Simulation summary

r2SCAN+rVV10 gives one Mn atom on free-standing monolayer h-BN with a single N vacancy (where it lands from below) a QTAIM charge of Mn of 0.21 e, a Hirshfeld magnetic moment of Mn of 2.57 μB, a net spin magnetization of 2 μB and a r_min(Mn–B) of 1.98 Å. ωB97M-V//ωB97X-D3(BJ) gives gaseous SiF3(Me-amd) (name: (N,N'-dimethylacetamidinato)trifluorosilane) (remark: not checked against measurements) an ionization energy without geometry relaxation of 8.88 eV and an adiabatic ionisation potential (AIP) of 8.50 eV.